{"formula": "Ta5As4", "sg": "I4/m", "xc": "r2SCAN+rVV10, for the best-conducting or the mean polarisation", "remark": "above a zero of ε1 at 0.56 eV that is too damped to count", "energy of the first plasmon for the polarisation of highest conductivity or averaged over polarisations [eV]": 21.30}